Computed values

formula, space group, case, functional, energy of substitution [eV]
AgRuCa2O6, #146, "K on the Ca site (site 1 of 2), substituted fraction x = 1/14", r²SCAN, 4.47